## Cd2Au2La in I4/mmm, on the lattice of LaAu2Zn2
GAM results
N(E) within ~0.2 eV of E_F: 0.641 states/eV per atom

## ReTiS3Se in R3m
r2SCAN+rVV10 results
N(E) within ~0.2 eV of E_F: 0.497 states/eV per atom
spin polarization around the Fermi energy: 58.97 %
largest atomic spin magnetic moment: 0.426 Bohr magnetons

## Ni4Pd4Fe in I4/mmm
DFT (PBEsol) results
N(E) within ~0.2 eV of E_F: 1.023 states/eV per atom
spin polarization around the Fermi energy: -67.87 %
largest atomic spin magnetic moment: 3.084 Bohr magnetons

## Al2Cu2MgCa in P-3m1
DFT (PBEsol) results
N(E) within ~0.2 eV of E_F: 0.414 states/eV per atom